Calculated properties

| crystal | functional | segregation energy normalized by the number of defects [eV] | GB energy [J/m²] | excess volume V$_{ex}$ [Å] |
|---|---|---|---|---|
| Mo Σ17(530) GB + 2 Mo vacancies (roomy site and tight site) | r²SCAN | -2.09 | 3.108 | 0.287 |